DFT results

Compound, Case, Functional, Remark, 0 K thermochemical limit for the reaction [eV]
gas-phase dissociative ionization e⁻ + ScCl3(NCMe) → ScCl3 + MeCN⁺ + 2 e⁻, NCMe: acetonitrile, ωB97M-V//ωB97X-D3(BJ), not checked against measurements, 13.24
gas-phase ion-pair formation e⁻ + GaMe3(OH2) → GaMe2(OH2)⁺ + CH3⁻ + e⁻, -, r²SCAN-D4//ωB97X-D3(BJ), not checked against measurements, 8.33
process V(O)H3(g) + e⁻ → V(O)H2(g) + H⁺(g) + 2e⁻, -, r²SCAN-D4//ωB97X-D3(BJ), not checked against measurements, 15.87
formation of the loosely bound complex GeCl(PH3)⁻ and a free Cl atom by DEA to GeCl2(PH3) in the gas phase, -, PBE0-D3(BJ)//ωB97X-D3(BJ), not checked against measurements; a ground state's spin is unsure, 3.02
gas-phase dissociative electron attachment e⁻ + EtC≡CEt → CH3CH2CCCH2CH2⁻ + H, parent molecule: 3-hexyne, PBE0-D3(BJ)//ωB97X-D3(BJ), not checked against measurements, 4.13
gas-phase dissociative ionization e⁻ + SiCl3(acac) → SiCl3 + acac⁺ (rearranged) + 2 e⁻, acac: acetylacetonato, B2GP-PLYP-D3(BJ)//ωB97X-D3(BJ), not checked against measurements, 12.53
gas-phase dissociative electron attachment e⁻ + Si(NEt2)(OMe)3 → Si(NEt2)(OMe)2 + OCH3⁻, -, ωB97M-V//ωB97X-D3(BJ), not checked against measurements, 3.84
gas-phase dissociative ionization e⁻ + ZrCpBr3 → ZrCpBr2 + Br⁺ + 2 e⁻, -, ωB97M-V//ωB97X-D3(BJ), not checked against measurements, 15.63
Cl-atom loss on electron ionization of gaseous SnCl4(OH2) (products: SnCl3(OH2)⁺ + Cl + 2 e⁻), -, B2GP-PLYP-D3(BJ)//ωB97X-D3(BJ), not checked against measurements, 10.77
gas-phase dissociative ionization e⁻ + OPh → Ph⁺ + O + 2 e⁻, parent molecule: phenoxyl radical, r²SCAN-D4//ωB97X-D3(BJ), not checked against measurements, 13.71
process SbOCl(g) + e⁻ → SbCl(g) + O⁺(g) + 2e⁻, -, r²SCAN-D4//ωB97X-D3(BJ), not checked against measurements, 18.21
the gas-phase dissociative electron attachment e⁻ + HfCpF → HfF⁻ + Cp, -, CCSD(T)//ωB97X-D3(BJ), not checked against measurements, 4.11
gas-phase ion-pair dissociation e⁻ + ZrCl3(NSi2H6) → ZrCl2(NSi2H6)⁺ (rearranged) + Cl⁻ + e⁻, -, PBE0-D3(BJ)//ωB97X-D3(BJ), not checked against measurements, 7.82
gas-phase dissociative ionization e⁻ + tBuCHO → (CH3)2CCHO + CH3⁺ + 2 e⁻, "parent molecule: 2,2-dimethylpropanal", ωB97M-V//ωB97X-D3(BJ), -, 12.87
gas-phase dissociative ionization e⁻ + Ti(CH2SiMe3)Cl3 → TiCl3 + CH2SiMe3⁺ (rearranged) + 2 e⁻, -, ωB97M-V//ωB97X-D3(BJ), not checked against measurements, 8.61
ion-pair production in the gas phase (e + SnHF → SnF⁺ + H⁻ + e), -, B2GP-PLYP-D3(BJ)//ωB97X-D3(BJ), not checked against measurements, 9.16
the gas-phase dissociative ionization e⁻ + C4F10 → C2F5⁺ + C2F5 + 2 e⁻, parent molecule: decafluorobutane, r²SCAN-D4//ωB97X-D3(BJ), -, 12.68
neutral loss of NH2 on electron ionization of gaseous GeCl2(NH2)2 (products: GeCl2(NH2)⁺ + NH2 + 2 e⁻), -, CCSD(T)//ωB97X-D3(BJ), not checked against measurements, 11.34
the gas-phase dissociative electron attachment e⁻ + PtMe2(cod) → PtMe2⁻ + cod, "cod: 1,5-cyclooctadiene", ωB97M-V//ωB97X-D3(BJ), not checked against measurements, 1.59
Br-atom loss on electron ionization of gaseous RuBr(CO)4 (products: Ru(CO)4⁺ + Br + 2 e⁻), -, r²SCAN-D4//ωB97X-D3(BJ), not checked against measurements, 10.18
gas-phase dissociative electron attachment e⁻ + TeH(NMe2) → TeH + NMe2⁻, -, ωB97M-V//ωB97X-D3(BJ), not checked against measurements, 1.15
the gas-phase dissociative ionization e⁻ + SO2Cl2 → SOCl2⁺ + O + 2 e⁻, -, B2GP-PLYP-D3(BJ)//ωB97X-D3(BJ), not checked against measurements, 14.65
gas-phase dissociative electron attachment e⁻ + MgCl(OiPr) → MgCl + OiPr⁻, -, B2GP-PLYP-D3(BJ)//ωB97X-D3(BJ), not checked against measurements, 2.34
the gas-phase dissociative ionization e⁻ + GeHCl → GeCl + H⁺ + 2 e⁻, -, PBE0-D3(BJ)//ωB97X-D3(BJ), not checked against measurements, 16.31
the gas-phase dissociative electron attachment e⁻ + CFClBr → CClBr + F⁻, -, CCSD(T)//ωB97X-D3(BJ), not checked against measurements, 0.75
gas-phase dissociative electron attachment e⁻ + GaMe(AsH3) → Ga(AsH3)⁻ + CH3, -, ωB97M-V//ωB97X-D3(BJ), not checked against measurements, 2.36
gas-phase dissociative ionization e⁻ + C6H5F → C6H4F⁺ (SMILES Fc1[c]cccc1) + H + 2 e⁻, parent molecule: fluorobenzene, B2GP-PLYP-D3(BJ)//ωB97X-D3(BJ), this method's mean absolute error is over its lab check's limit, 13.83
the gas-phase dissociative ionization e⁻ + AsBr3 → AsBr2⁺ + Br + 2 e⁻, -, PBE0-D3(BJ)//ωB97X-D3(BJ), not checked against measurements, 10.98
gas-phase dissociative ionization e⁻ + RuEt(CO) → Ru(CO) + C2H5⁺ + 2 e⁻, -, PBE0-D3(BJ)//ωB97X-D3(BJ), not checked against measurements, 10.55
gas-phase dissociative electron attachment e⁻ + SnMe3 → SnMe2⁻ + CH3, -, B2GP-PLYP-D3(BJ)//ωB97X-D3(BJ), not checked against measurements, 0.87
gas-phase dissociative electron attachment e⁻ + MeNH2 → CH2NH2⁻ + H, parent molecule: methylamine, B2GP-PLYP-D3(BJ)//ωB97X-D3(BJ), not checked against measurements, 4.46
gas-phase dissociative electron attachment e⁻ + Rh(Me-amd)2 → Rh(Me-amd) + Me-amd⁻, "Me-amd: N,N'-dimethylacetamidinato", PBE0-D3(BJ)//ωB97X-D3(BJ), not checked against measurements; a ground state's spin is unsure, 2.41